| compound | case | functional | remark | ⁷¹Ga C_Q [MHz] |
|---|---|---|---|---|
| amorphous GaZnO_x (Ga/Zn = 5/1) | Ga atom (bonded to 5 O at 1.89 to 2.09 Å), defect-free, quenched sample 8 | HSE06 on r2SCAN geometries | such values missed their lab check; a learned potential made the glass | -7.5 |